When Sr2YbSbBr3 (space group P4/mmm) is calculated with r2SCAN + SOC, the SOC-induced valence-band spin splitting is 0.00 meV, the linear-in-k valence-band spin-splitting parameter is 0.00 eV Å, the SOC-induced conduction-band spin splitting is 0.00 meV and the spin-splitting coefficient α for conduction electrons is 0.00 eV Å.

We ran r²SCAN on Lu3Ga5O12 garnet and found that its electron effective mass is 0.33 m₀.